Simulation summary

DFT-HSE06 predicts that the neutral V_Ag defect (14-fold site) in CaMg₂LaAg₄ [R3̄m] (32-atom cell, μ_i = μ_i(pure element)) (remark: doubtful: it includes the strain energy of another functional's geometry) has a defect formation energy of 0.55 eV.

OFR2 gives a neutral In-on-Au antisite (11-fold site) in CoPdAu2In [P3m1] (30-atom cell) a density of states within about 0.4 eV of the Fermi level of 0.534 states/eV per atom, a spin polarisation near the Fermi level of 0.59 %, a net spin moment of the cell of 0.105 μB and a largest spin moment on one atom of 2.027 μB.

DFT (LDA) gives the neutral Bᵢ defect in Ru₂CuAl₃ [P4/nmm] (periodic cell with 24 atoms) a density of states within about 0.4 eV of the Fermi level of 0.363 states/eV per atom.

DFT-HSE06 predicts that the (112̄0) face of MgLaPt₄Al₂ [R3̄m] (10.7-Å-thick slab) (remark: doubtful: it includes the strain energy of another functional's geometry) has a surface energy of 1.37 J/m2.

DFT-r2SCAN gives the Nb_Sc defect (site 1 of 3) in Sc₃Zr [C2/m] (1/24 substitution) a substitution energy of 0.25 eV.

PET-OMAD-S (machine-learned potential) predicts that the (001) surface of ScCuGa2 [Cmcm] (9.5 Å film) has a surface energy of 1.64 J/m2.

DFT-PBEsol predicts that the (010) face of Ge₃O₄ [Pbam] (8.4-Å-thick slab) has an electron affinity of 4.09 eV.

r²SCAN+SOC gives the (001) surface of Ta3Mo [Imma] (9.2 Å film) (remark: doubtful) a density of states within about 0.2 eV of the Fermi level of 1.143 states/eV per atom.

LDA (VWN) predicts that Lu4Te3S4 [C2/m] has a computed band gap of 1.28 eV.

r²SCAN+D3(BJ) gives a sheet of CdCl2 [R-3m] (2 layers) (remark: doubtful) a hole mass (harmonic mean over directions) of 1.157 m_e.

MGGAC gives a sheet of Ag₂TeI₆ [P3̄1m] (1-layer) an electron affinity of 4.26 eV.

SCAN+rVV10 predicts that Ca substituting for Ru in FeSi-type RuSi [P213] (1 in 16) (remark: doubtful: it includes the strain energy of another functional's geometry) has a substitution energy of 2.99 eV.

DFT-r2SCAN gives the neutral V_H defect in CaCdPH [P6₃mc] (32-atom cell, μ_i = μ_i(pure element)) a defect formation energy of 0.76 eV.

rev-vdW-DF2 gives the (100) face of CaPt₂GeSi [P4/nmm] (6.4-Å-thick slab) (remark: doubtful: it includes the strain energy of another functional's geometry) a surface energy of 1.10 J/m2.

DFT-PBEsol predicts that the (110) surface of Mn2As [F-43m] (5.8 Å film) (remark: doubtful) has a density of states within about 0.2 eV of the Fermi level of 0.740 states/eV per atom, a spin polarisation near the Fermi level of 24.33 % and a largest spin moment on one atom of 2.951 μB.

r²SCAN+SOC predicts that the neutral V_Ta defect in TaNbW₂C₃ [R3m] (periodic cell with 28 atoms) has a density of states within about 0.4 eV of the Fermi level of 0.362 states/eV per atom.

DFT-r2SCAN gives InMnF₃ [Ama2] (remark: not the ground state) a net moment of 1.00 μB/atom.

DFT-HSE06 predicts that a (010) film of BaIr₂Sn₂ (slab thickness of about 12 Å, indexed in the ordered cell, Sn atoms nearest the surface replaced with Si) has a density of states within about 0.2 eV of the Fermi level of 0.353 states/eV per atom.

DFT-r2SCAN predicts that PdAu₂Sn₆ [C2/m] has a density of states within about 0.2 eV of the Fermi level of 0.378 states/eV per atom.

DFT-PBEsol predicts that a (10-10) film of CaHgSn (about 8 Å thick, with Ag for the outermost Hg) has a mean distance to the nearest neighbour of 2.877 Å, a height between the outermost atoms of 7.134 Å and a distance from a replaced site to the nearest atom of the rest of the film of 2.728 Å.

PBEsol+U predicts that La substituting for Gd in GdTaO4 [P2/c] (1 in 4) has a net spin moment of the cell of 21 μB and a largest spin moment on one atom of 6.848 μB.

DFT (LDA) predicts that the (001) face of chromium antimony trisulfide [Pnma] (6.3-Å-thick slab) has an electron affinity of 4.08 eV.

SevenNet-0 (machine-learned potential) predicts that the As_Se defect (next to 3 Mo) in TiMo₃Se₆Te₂ [Imm2] (1/12 substitution) (remark: doubtful: it includes the strain energy of another functional's geometry) has a substitution energy of 0.92 eV.

DFT-r2SCAN gives Mg₂CoSn [P6₃/mmc] a density of states within about 0.4 eV of the Fermi level of 0.625 states/eV per atom.